{"compound": "intermetallic TaPd", "space_group": "P4/nmm", "method": "DFT (r2SCAN)", "states at Fermi level with spin-orbit coupling [per eV per atom]": 0.51}
{"compound": "barium strontium rhodium oxide (BaSr2RhO5)", "space_group": "Immm", "method": "DFT (r2SCAN)", "rms displacement along one axis at 298 K (Ba) [Å]": 0.093, "rms displacement along one axis at 298 K (Sr) [Å]": 0.072, "rms displacement along one axis at 298 K (Rh) [Å]": 0.056, "rms displacement along one axis at 298 K (O) [Å]": 0.092}
{"compound": "tungsten oxide (WO3)", "space_group": "P2_1/c", "method": "DFT (r2SCAN)", "remark": "without LO-TO splitting", "highest zone-center phonon frequency [cm-1]": 1071}
{"compound": "gallium telluride (Ga2Te3)", "space_group": "I4_1md", "system": "at 300 K", "method": "r2SCAN+rVV10", "frequency below which heat is carried (50%) [cm-1]": 20, "frequency below which heat is carried (90%) [cm-1]": 100}
{"compound": "Al2SnO5", "space_group": "Cmcm", "method": "DFT (r2SCAN)", "highest mode slope [cm-1/GPa]": 6.2, "highest mode Gruneisen parameter": 1.31, "least Gruneisen parameter of modes from 50 cm-1": -2.18, "bulk modulus [GPa]": 186}
{"compound": "NiSc7Cl12", "space_group": "R-3", "method": "DFT (r2SCAN)", "formation energy [eV/atom]": -2.09}
{"compound": "Mg4RhPtSi2", "space_group": "P-6m2", "method": "DFT (r2SCAN)", "resistivity at 300 K (a) [μΩ cm]": 5.4, "resistivity at 300 K (c) [μΩ cm]": 220}
{"compound": "terbium iron carbide (Tb2FeC4)", "space_group": "Ibam", "method": "DFT (r2SCAN)", "rms displacement along one axis at 0 K (Tb) [Å]": 0.031, "rms displacement along one axis at 0 K (Fe) [Å]": 0.038, "rms displacement along one axis at 0 K (C) [Å]": 0.055}
{"compound": "cesium gallium chloride (CsGaCl4)", "space_group": "Pnma", "method": "r2SCAN+rVV10", "remark": "without LO-TO splitting", "highest zone-center phonon frequency [cm-1]": 398}
{"compound": "Sr4SeS3", "space_group": "C2/m", "method": "r2SCAN+rVV10", "vibrational free energy (50 K) [meV/atom]": 28, "vibrational free energy (100 K) [meV/atom]": 24, "vibrational free energy (200 K) [meV/atom]": 4, "vibrational free energy (298 K) [meV/atom]": -28, "vibrational free energy (600 K) [meV/atom]": -167, "vibrational free energy (1000 K) [meV/atom]": -411}
{"compound": "SrCrAsO6", "space_group": "P312", "system": "at 300 K", "method": "r2SCAN+U", "lattice thermal conductivity (a) [W/(m K)]": 5.4, "lattice thermal conductivity (b) [W/(m K)]": 5.4, "lattice thermal conductivity (c) [W/(m K)]": 3.3}
{"compound": "beta-Li2TiO3", "space_group": "C2/c", "system": "at 300 K", "method": "DFT (r2SCAN)", "frequency below which heat is carried (50%) [cm-1]": 107, "frequency below which heat is carried (90%) [cm-1]": 260}
{"compound": "MnSeO4", "space_group": "Cmcm", "system": "at 300 K", "method": "r2SCAN+U", "lattice thermal conductivity (a) [W/(m K)]": 5.6, "lattice thermal conductivity (b) [W/(m K)]": 3.6, "lattice thermal conductivity (c) [W/(m K)]": 4.2}
{"compound": "GdMoO4F", "space_group": "P2_1/c", "system": "at 600 K", "method": "DFT (r2SCAN)", "lattice thermal conductivity [W/(m K)]": 1.3, "isotopically pure lattice thermal conductivity [W/(m K)]": 1.3, "lattice thermal conductivity in 100 nm grains [W/(m K)]": 1.2, "lattice thermal diffusivity [mm²/s]": 0.49, "isochoric heat capacity [MJ/(m³ K)]": 2.64, "heat capacity weighted anharmonic linewidth percent of frequency": 7.9}
{"compound": "sodium thallium molybdenum fluoride (NaTl2MoF6)", "space_group": "Fm-3m", "method": "hybrid DFT (HSE06)", "electronic permittivity": 2.85, "refractive index": 1.69, "birefringence": 0.000, "reflectance below the gap": 0.065, "electronic polarisability [Å³ per formula unit]": 14.5}
{"compound": "intermetallic RhIn3", "space_group": "P4_2/mnm", "method": "DFT (r2SCAN)", "mean linear thermal expansion at 300 K [ppm/K]": 9.7, "mean linear thermal expansion from 300 to 1000 K [ppm/K]": 10.1, "fully quasi harmonic thermal expansion at 300 K [ppm/K]": 10.3, "electrons part of thermal expansion [ppm/K]": 0.1, "mean Gruneisen parameter at 300 K": 1.35, "thermal pressure at 300 K [MPa/K]": 2.4}